DFT results

a free-standing ZrO2 slab (parent phase: tetragonal P42/nmc, orientation: (101), cation layers: 6) (indexed on a 3.6 × 3.6 × 5.2 Å cell, clean surfaces, 1 Sn substituting for Zr per 45 Å² cell, dopants in the subsurface cation layer) was studied in r²SCAN+rVV10 (remark: not checked against measurements; the k-mesh can miss a band edge), where its IE (dopant-side face) equals 7.14 eV, its ionization potential on the side away from the dopants equals 7.13 eV, its surface electron affinity on the side of the slab closer to the dopants equals 2.92 eV, its E_EA at the face opposite the dopant side equals 2.90 eV and its computed bandgap energy (counting any surface states) equals 4.22 eV.